{"formula": "the reaction (Cp)* → CHCHCHCHCH* on Co(0001)", "xc": "RPBE//rev-vdW-DF2", "remark": "not checked against measurements", "reaction energy E_rxn, non-interacting separate adsorbates [eV]": 0.47}
{"formula": "elementary step CH3CHNHCH3* + * → CH3CNHCH3* + H* on Rh(111)", "xc": "r2SCAN+rVV10//rev-vdW-DF2", "remark": "not checked against measurements; the slab's lower magnetic state isn't used", "reaction energy E_rxn, non-interacting separate adsorbates [eV]": -0.27}
{"formula": "the reaction CH2C(C)C(C)CH2O* → CH2C(C)C(C)CH2* + O* on Ru(0001)", "xc": "RPBE//rev-vdW-DF2", "remark": "not checked against measurements", "reaction energy E_rxn, non-interacting separate adsorbates [eV]": -1.18}
{"formula": "H-covered Si(111) with one adatom bound to each topmost Si", "case": "etch step (*Si)3SiH + F(g) → (*Si)3Si• + HF(g) (F• taking H), 1.15 nm² surface cell", "xc": "rev-vdW-DF2//r2SCAN+rVV10", "remark": "not checked against measurements", "reaction energy ΔEr (free reactants → free products) [eV]": -2.73, "ΔE_rxn from isolated reactants to adsorbed products (before desorption) [eV]": -2.91, "E_des of the gaseous product [eV]": 0.18}
{"formula": "the reaction TiI4* → TiI3* + I* on Al-terminated Al3Ti(110)", "xc": "rev-vdW-DF2", "remark": "this method puts whole depositions too far uphill", "reaction energy E_rxn, non-interacting separate adsorbates [eV]": -0.10}
{"formula": "C2H5_ads → CH3CH_ads + H_ads on silicon-terminated NbSi2(10-12)", "xc": "RPBE//rev-vdW-DF2", "remark": "not checked against measurements", "reaction energy E_rxn, non-interacting separate adsorbates [eV]": 0.29}
{"formula": "CuCl(110)", "case": "ligand transfer Cl* + CF3COOH → CF3COO* + HCl, which hands CF3COO to a top Cu atom (originally bonded to 3 Cl), 1.60 nm² cell", "xc": "HSE06-D3(BJ)//r2SCAN+rVV10", "remark": "not checked against measurements; the ligand ends on another atom; the whole slab distorted, so it may not be the real surface", "reaction energy ΔE = E(separated products) − E(separated reactants) [eV]": 0.87}
{"formula": "bare Mo(110)", "case": "reaction MoO2Cl2 → MoO2Cl* + Cl* at a full inhibitor layer of N,N-dimethylaniline (bound by PhNMe2 → C8H10N* + ½ H2; 2.0 per nm²), 1.54 nm² cell", "xc": "r2SCAN+rVV10", "remark": "not checked against measurements", "ΔE_rxn (separated reactants → adsorbed products) [eV]": -2.16}
{"formula": "reaction (Cp)* → CHCHCHCHCH* on Si-terminated MnP-type RhSi(011) (axes b < a < c)", "xc": "r2SCAN+rVV10//rev-vdW-DF2", "remark": "not checked against measurements", "reaction energy E_rxn, non-interacting separate adsorbates [eV]": 0.33}
{"formula": "surface decomposition of Al(CH3)2Cl2* to Al(CH3)2Cl* + Cl* on the Al termination of θ-CuAl2(001)", "xc": "r2SCAN+rVV10//rev-vdW-DF2", "remark": "this method puts whole depositions too far uphill", "reaction energy E_rxn, non-interacting separate adsorbates [eV]": 0.05}
{"formula": "Cl-terminated Si0.5Ge0.5(100)-(2×1) (one Cl per dimer atom)", "case": "reaction SiH4 → SiH3* + H* (opening one of the surface's Si-Ge bonds), 1.22 nm² supercell", "xc": "ωB97M-V//r2SCAN+rVV10", "remark": "not checked against measurements; one random arrangement of the alloy", "ΔE_rxn (separated reactants → adsorbed products) [eV]": 0.21}
{"formula": "H-covered GaN(0001) surface", "case": "reaction H* + H* → H2(g) (recombinative desorption) at two neighbouring top atoms (Sc-H and Ga-H), H adatoms at 0.75 per surface atom, 1.05 nm² cell", "xc": "r2SCAN+rVV10", "remark": "not checked against measurements", "reaction energy including product desorption [eV]": 1.07, "surface reaction energy excluding product desorption [eV]": 0.79, "energy required to desorb the gaseous product [eV]": 0.28}
{"formula": "the reaction ZnF2* → ZnF* + F* on Ir(111)", "xc": "optB88-vdW//rev-vdW-DF2", "remark": "this method puts whole depositions too far uphill", "reaction energy E_rxn, non-interacting separate adsorbates [eV]": 0.07}
{"formula": "surface reaction Al(CH3CH(CH2)CH3)2I(ads) → Al(CH3CH(CH2)CH3)I(ads) + CH3CH(CH2)CH3(ads) on γ-TiAl(110) with Al termination", "xc": "rev-vdW-DF2", "remark": "this method puts whole depositions too far uphill", "reaction energy E_rxn, non-interacting separate adsorbates [eV]": -0.17}
{"formula": "otherwise clean Al0.25Ga0.75N(10-10) surface", "case": "reaction Mg(C5H5)2(g) + NH2* → NH(MgC5H5)* + C5H6(g) (exchange with a surface group; the two bonds swap partners) at a surface Ga atom, with an H-terminated N neighbour, 1.29 nm² supercell", "xc": "r2SCAN+rVV10", "remark": "not checked against measurements; one random arrangement of the alloy", "net reaction energy including product desorption, from separated reactants to separated products [eV]": -1.73, "energy of reaction from isolated reactants to adsorbed products, before any product desorbs [eV]": -2.35, "energy required to desorb the gaseous product [eV]": 0.63}
{"formula": "NiCl2 (10-14) surface", "case": "ligand transfer Cl* + Zn(C2H5)2 → C2H5* + ZnCl(C2H5), which hands C2H5 to a top Ni atom (originally bonded to 5 Cl), 1.44 nm² surface cell", "xc": "r2SCAN+rVV10", "remark": "not checked against measurements; its electronic state is in doubt", "reaction energy ΔE = E(separated products) − E(separated reactants) [eV]": 0.72, "energy of reaction from the isolated reactants to the adsorbed products, without desorption [eV]": -0.25, "E_des(product) [eV]": 0.97}